Simulation summary

Task: estimate the r2SCAN result for Na on Ca's site next to interstitial F in CaF2 (space group Fm-3m) (charge 0) (remark: such values missed their lab check, which had only other elements).
Answer: initial-state ΔBE(F 1s) vs. defect-free crystal (single atom at r = 1.1 Å from defect center) 4.51 eV, initial-state ΔE_B(F 1s), defective minus perfect crystal, for a single atom 2.1 Å from the defect centre (lower signed value of 2 site types there) 1.69 eV, F 1s BE(defective) − BE(pristine), initial state only, single atom, higher-valued of 2 kinds of site at 2.1 Å from the defect centre 3.51 eV, initial-state F 1s core-level shift (CLS) in binding energy vs. pristine bulk, mean over 3 atoms 2.5 Å from the defect centre -0.45 eV, initial-state ΔBE(F 1s) vs. defect-free crystal (single atom at r = 2.6 Å from defect center) -0.44 eV and initial-state ΔBE(F 1s) vs. defect-free crystal (single atom at r = 3.0 Å from defect center) -0.39 eV